First-principles data

We ran MGGAC on ordered In0.75Al0.25P0.5As0.5 (P3m1, trigonal) (uniaxially strained by -1.5% along [1-100]) and found that its calculated smallest direct gap is 1.618 eV.

We ran SevenNet-0+D3(BJ) (machine-learned potential) on ordered ScTa0.5Nb0.5O4 (P-1, triclinic) and found that its elastic Debye temperature θD is 553.5 K.

When B3N2As (P3m1, trigonal) (at 4 GPa) is calculated with HSE, the electronic density of states near the Fermi level (within about 0.2 eV) is 0.059 states/eV per atom.

When VRh (Cmmm, orthorhombic) (biaxially strained by +4.5% in the (100) plane, cell otherwise fixed) is calculated with r²SCAN, the frequency of the lowest Γ-point optical mode (negative values denote imaginary frequencies) is 119.0 1/cm.

We ran r²SCAN on Sc3Zr (Cmmm) and found that its E_form is 0.05 eV atom⁻¹.

When CsNa2I3 (P-3m1, trigonal) is calculated with HSE (remark: without LO-TO splitting), the ω_max(Γ) is 151 1/cm.

We ran rigid-ion Morse (force field) on ZnTiO3 (zinc metatitanate) (Cmc21, orthorhombic) (remark: doubtful: it relaxed to a cell whose proportions differ from the given one's by over 8%) and found that its frequency of the lowest Γ-point optical mode (negative values denote imaginary frequencies) is 65.06 1/cm.

When MgSc2C (R-3m, rhombohedral) is calculated with r²SCAN, the V/N is 19.3 Å^3/atom.